| Formula | Functional | Specific heat cv at 298 K [J/g·K] |
|---|---|---|
| β-copper tetraborate | r2SCAN meta-GGA | 0.676 |